Computed values

hybrid DFT (HSE06) predicts that LiGaSi2O6 [C2/c] has a magnetic moment of 0.00 μB/atom. r2SCAN+rVV10 gives Cs2Pb2O3 [I213] a magnetic moment of 0.00 μB/atom. DFT (r2SCAN) predicts that tetragonal Ti₂Pt₃AuAl₁₄ [P4mm, #99] has a magnetic moment of 0.00 μB/atom. r2SCAN+rVV10 predicts that trigonal PbPa₂O₆ [P-31m, #162] has a magnetic moment of 0.00 μB/atom. DFT (r2SCAN) gives tetragonal Sr₂ThIr₈PbGe₂Si₆ [P4/mmm, #123] a magnetic moment of 0.00 μB/atom. DFT (r2SCAN) predicts that trigonal Co₂Al₂Ge [P-3m1, #164] has a magnetic moment of 0.00 μB/atom. DFT (r2SCAN) gives tetragonal MnCu₃As₂ [P4mm, #99] (remark: the magnetic order is undecided) a magnetic moment of 0.71 μB/atom. r2SCAN+rVV10 predicts that monoclinic Li₄Hg₂₉Mn₂Se₃₂ [Cm, #8] has a magnetic moment of 0.00 μB/atom.